Simulation summary

K2HgSeTe in No. 11, (010) surface plane, 9.1 Å thick film
functional: r2SCAN
E_vac − E_CBM: 2.61 eV

Cd3SSeTe in No. 44, (100) surface plane, 6.5 Å thick film
functional: WC
E_vac − E_CBM: 4.17 eV